Calculated properties

NbReS4, sheet
functional: r²SCAN
hole mass (harmonic mean over directions): 2.067 m_e

HgMg$_{3}$S$_{2}$Se$_{2}$ (Pmm2, No. 25)
functional: r2SCAN+D3(BJ)
remark: doubtful
hole mass (harmonic mean over directions): 0.606 m_e

α-PbO2-type SnO$_{2}$ (Pbcn, No. 60)
functional: PBE
remark: doubtful
hole mass (harmonic mean over directions): 2.352 m_e

Ge3Si3N8 (C2), +1.2% uniaxial strain along [001]
functional: LDA
remark: doubtful
hole mass (harmonic mean over directions): 1.361 m_e

cubic LaAlO3 (Pm-3m), +4.5% biaxial strain in the (111) plane
functional: LAK
hole mass (harmonic mean over directions): 0.999 m_e
energy relative to the unstrained cell: 59.07 meV/atom
mean in-plane stress, positive in tension: 18.27 GPa

BiSb$_{5}$Se$_{3}$Te$_{6}$, sheet, uniaxially strained by +0.75% along a shortest lattice vector
functional: revPBE+D3(BJ)
hole mass (harmonic mean over directions): 0.403 m_e

W$_{4}$S$_{5}$Se$_{3}$ (Pm, No. 6)
functional: r²SCAN
hole mass (harmonic mean over directions): 0.669 m_e

SrCaC2O6 (Pmc21, No. 26), biaxially strained by +2.25% in the (001) plane
functional: PBE
remark: doubtful
hole mass (harmonic mean over directions): 3.947 m_e

LaTeCl (P4/nmm, No. 129), -3.6% uniaxial deformation along [110], cell otherwise fixed
functional: AM05
hole mass (harmonic mean over directions): 0.373 m_e

alpha-NaH$_{2}$N, +3% [001] uniaxial strain
functional: PBEsol
remark: doubtful
hole mass (harmonic mean over directions): 2.812 m_e

Ba3ZrTi2O9 (P4mm), at 15 GPa
functional: vdW-DF2
hole mass (harmonic mean over directions): 1.213 m_e

zinc-blende SiGe (F-43m)
functional: MS2
hole mass (harmonic mean over directions): 0.190 m_e